First-principles data

ωB97M-V//ωB97X-D3(BJ) run on gas-phase cleavage of the parent ion GeCl(OH)₃⁺ into the fragment ion Ge(OH)₃⁺ and atomic Cl (remark: not checked against measurements) finished: dissociation energy at 0 K = 0.77 eV
RPBE ΔSCF on r2SCAN+rVV10 geometries run on Mo(110) surface with a 1/2 ML (2×1) oxygen overlayer in threefold sites, surface Mo atom (bonded to O and 10 Mo, and to N of the adsorbate; 1.0 Å below the adsorbate-free surface's top heavy atom) beside intact adsorbed BuNH2, coverage 0.89 per nm² (remark: its lab check passed, but had no case like this) finished: Fermi-referenced Mo 3d5/2 XPS binding energy calibrated to a single measured peak = 228.09 eV, EB(Mo 3d5/2) − EB(substrate Mo 3d5/2) = 0.19 eV
r2SCAN+rVV10 run on amino-functionalized HfO₂(001) (monoclinic phase, μ-NH₂ coverage 3.8/nm², μ-OH coverage 3.8/nm²), reaction NH2* + BuSH → SBu* + NH3 (BuSH = butanethiol), 1.06 nm² cell (remark: the slab has a lower form) finished: q_Bader of the reacting N atom at the transition state = -1.28 e, q_Bader of the reacting S atom at the transition state = -0.46 e, q_Bader of the reacting H atom at the transition state = 0.32 e
PBEsol ΔSCF on r2SCAN+rVV10 geometries run on a-InGaZnO₄ (6.9 OH/nm²), surface O atom (bonded to H and 2 Zn; accepting an H bond from O, donating an H bond to S; 0.7 Å below the adsorbate-free surface's top heavy atom) beside reacted H2S (split into SH (on Zn) and H (on O)), coverage 0.86 per nm² (remark: its lab check passed, but had no case like this; one small patch, and a learned potential made the glass; the surface is metastable, as it has a lower form; other products may be lower) finished: O 1s core-electron binding energy (CEBE) from the adsorbate-free substrate's vacuum level on a scale anchored to one measured line = 536.30 eV, EB(O 1s) − EB(substrate O 1s) = 1.66 eV